According to DFT-r2SCAN, LaRh5Sb2 (space group Immm) has a theoretical band gap E_g of 0.0 eV. At the DFT-HSE06 level, K3Ce2NpN6 (space group C2/m) shows a theoretical band gap E_g of 2.4 eV. At the DFT-HSE06 level, ordered K0.5Na0.5InBr2 (space group P2/m) shows a theoretical band gap E_g of 3.0 eV. At the DFT-HSE06 level, InPo (space group R3m) shows a theoretical band gap E_g of 0.1 eV.